Simulation summary

Compound, Space group, System, Theory, Result
tetragonal AlBCu2S4, "I-4, no. 82", -, PET-OMAD-S (machine-learned potential), average κ_L at 300 K 6.164 W/mK; 300 K lattice thermal conductivity (LTC) transverse to the c axis 5.880 W/mK; c-axis lattice thermal conductivity at 300 K 6.732 W/mK; direction-averaged lattice contribution to the thermal conductivity at 300 K with every element isotopically pure 6.211 W/mK
monoclinic CdMg5O6, "P2/m, no. 10", -, PET-OMat-S (machine-learned potential), average κ_L at 300 K 6.871 W/mK; direction-averaged lattice contribution to the thermal conductivity at 300 K with every element isotopically pure 7.037 W/mK
tetragonal AlGaN2, "P-4m2, no. 115", superlattice with 2/2 periodicity, DFT (r2SCAN), average κ_L at 300 K 118.2 W/mK; 300 K lattice thermal conductivity (LTC) transverse to the c axis 135.5 W/mK; c-axis lattice thermal conductivity at 300 K 83.62 W/mK; direction-averaged lattice contribution to the thermal conductivity at 300 K with every element isotopically pure 127.8 W/mK
rhombohedral Al4GaN5, "R3m, no. 160", external pressure of 2 GPa, PET-OMat-S (machine-learned potential), average κ_L at 300 K 128.6 W/mK; 300 K lattice thermal conductivity (LTC) transverse to the c axis 162.6 W/mK; direction-averaged lattice contribution to the thermal conductivity at 300 K with every element isotopically pure 133.2 W/mK